{"compound": "Ca2YCu9", "space_group": "P63/mmc", "method": "r²SCAN", "formation energy [eV/atom]": -0.13}
{"compound": "C6H10N20O6", "space_group": "P-1", "method": "r²SCAN+rVV10", "formation energy [eV/atom]": 0.01}
{"compound": "YCuSb", "space_group": "P-6m2", "method": "r²SCAN", "formation energy [eV/atom]": -0.79}
{"compound": "ErSI", "space_group": "Pmmn", "method": "r²SCAN+rVV10", "formation energy [eV/atom]": -2.07}
{"compound": "TaNb3", "space_group": "Fm-3m", "method": "r²SCAN", "formation energy [eV/atom]": 0.00}
{"compound": "Nb3Mn3N", "space_group": "I41md", "method": "r²SCAN", "formation energy [eV/atom]": -0.48}
{"compound": "La2SF4", "space_group": "P42/mnm", "method": "r²SCAN", "formation energy [eV/atom]": -4.05}
{"compound": "Eu(H2SO4)2(HSO4)2", "space_group": "P-1", "method": "r²SCAN+rVV10", "formation energy [eV/atom]": -1.49}
{"compound": "LiCe2In3", "space_group": "P63/mmc", "method": "r²SCAN", "formation energy [eV/atom]": -0.52}
{"compound": "ErMoO4Cl", "space_group": "C2/m", "method": "r²SCAN", "formation energy [eV/atom]": -2.75}
{"compound": "CsAgC2", "space_group": "P42/mmc", "method": "r²SCAN", "formation energy [eV/atom]": 0.31}
{"compound": "spinel Li2ZnMn3O8", "method": "r²SCAN+U", "formation energy [eV/atom]": -2.03}
{"compound": "CsAg3ZrTe4", "space_group": "P21/m", "method": "r²SCAN+rVV10", "formation energy [eV/atom]": -0.66}
{"compound": "KRhO2", "space_group": "P63/mmc", "method": "r²SCAN", "formation energy [eV/atom]": -1.28}
{"compound": "GdMgZn2", "space_group": "Fm-3m", "method": "r²SCAN", "formation energy [eV/atom]": -0.34}
{"compound": "C16H12N2S", "space_group": "P-1", "method": "r²SCAN+rVV10", "formation energy [eV/atom]": 0.06}
{"compound": "Sc3Zr2Ag3", "space_group": "Immm", "method": "r²SCAN", "formation energy [eV/atom]": -0.15}
{"compound": "CdSnBi2", "space_group": "Fm-3m", "method": "r²SCAN+rVV10", "formation energy [eV/atom]": 0.17}
{"compound": "Rb3Li2ScF9", "space_group": "P-3m1", "method": "r²SCAN", "formation energy [eV/atom]": -3.19}
{"compound": "Ta8Nb3", "space_group": "C2/m", "method": "r²SCAN", "formation energy [eV/atom]": 0.00}
{"compound": "Cs4Np3O10", "space_group": "I4/mmm", "method": "r²SCAN+U", "formation energy [eV/atom]": -2.76}
{"compound": "Ti5Sn3", "space_group": "P63/mcm", "method": "r²SCAN", "formation energy [eV/atom]": -0.39}
{"compound": "Mn3V(PO4)4", "space_group": "Pm", "method": "r²SCAN+U", "formation energy [eV/atom]": -2.37}
{"compound": "NH4OsCl6", "space_group": "P-1", "method": "r²SCAN+rVV10", "formation energy [eV/atom]": -0.73}